DFT results

r2SCAN + transition-state theory gives H interstitial in amorphous Ga-Zn-O (Ga:Zn = 5:1) (realization no. 2 of the 174-atom cell) (remark: a learned potential made the glass; not checked against measurements) a H/D isotope effect on diffusivity (D_H/D_D) at 100 °C of 2.5, a H/D isotope effect on diffusivity (D_H/D_D) at 200 °C of 1.8, a H/D isotope effect on diffusivity (D_H/D_D) at 300 °C of 1.5 and a H/D isotope effect on diffusivity (D_H/D_D) at 400 °C of 1.4.
r2SCAN + transition-state theory gives H interstitial in amorphous In-Si-O (In:Si = 14:1) (realization no. 6 of the 152-atom cell) (remark: a learned potential made the glass; not checked against measurements) a H/D isotope effect on diffusivity (D_H/D_D) at 100 °C of 1.5, a H/D isotope effect on diffusivity (D_H/D_D) at 200 °C of 1.4, a H/D isotope effect on diffusivity (D_H/D_D) at 300 °C of 1.3 and a H/D isotope effect on diffusivity (D_H/D_D) at 400 °C of 1.3.
r2SCAN + transition-state theory predicts that H interstitial in amorphous In-Ga-O (In:Ga = 1:2) (realization no. 7 of the 180-atom cell) (remark: a learned potential made the glass; not checked against measurements) has a H/D isotope effect on diffusivity (D_H/D_D) at 100 °C of 2.2 and a H/D isotope effect on diffusivity (D_H/D_D) at 200 °C of 1.9.
r2SCAN + transition-state theory predicts that H at an interstitial site in amorphous InGaZnO4 formed by cooling at 3 K/ps (realization no. 3 of the 168-atom cell) (remark: a learned potential made the glass; not checked against measurements) has a H/D isotope effect on diffusivity (D_H/D_D) at 100 °C of 3.0, a H/D isotope effect on diffusivity (D_H/D_D) at 200 °C of 2.2, a H/D isotope effect on diffusivity (D_H/D_D) at 300 °C of 1.9 and a H/D isotope effect on diffusivity (D_H/D_D) at 400 °C of 1.7.
r2SCAN + transition-state theory gives H at an interstitial site in amorphous In-W-Zn oxide (In:W:Zn = 3:1:2 at. ratio) (realization no. 6 of the 155-atom cell) (remark: a learned potential made the glass; not checked against measurements) a H/D isotope effect on diffusivity (D_H/D_D) at 100 °C of 1.4, a H/D isotope effect on diffusivity (D_H/D_D) at 200 °C of 1.4, a H/D isotope effect on diffusivity (D_H/D_D) at 300 °C of 1.4 and a H/D isotope effect on diffusivity (D_H/D_D) at 400 °C of 1.4.
r2SCAN + transition-state theory predicts that H interstitial in amorphous In-W-O (In:W = 5:1) (realization no. 3 of the 165-atom cell) (remark: a learned potential made the glass; not checked against measurements) has a H/D isotope effect on diffusivity (D_H/D_D) at 100 °C of 2.2, a H/D isotope effect on diffusivity (D_H/D_D) at 200 °C of 1.9, a H/D isotope effect on diffusivity (D_H/D_D) at 300 °C of 1.8 and a H/D isotope effect on diffusivity (D_H/D_D) at 400 °C of 1.6.
r2SCAN + transition-state theory predicts that interstitial H in amorphous Ga-Zn oxide (Ga:Zn = 2:1) (168-atom sample no. 7) (remark: a learned potential made the glass; not checked against measurements) has a H/D isotope effect on diffusivity (D_H/D_D) at 100 °C of 1.0, a H/D isotope effect on diffusivity (D_H/D_D) at 200 °C of 1.0, a H/D isotope effect on diffusivity (D_H/D_D) at 300 °C of 1.0 and a H/D isotope effect on diffusivity (D_H/D_D) at 400 °C of 1.1.